First-principles data

* CsRbGe2Br6 (#123): PBE calculated band gap 0.7 eV
* Cr2MnPt3Ni2 (Cmmm): LDA (VWN) (remark: not the ground state) net moment 0.9 μB per atom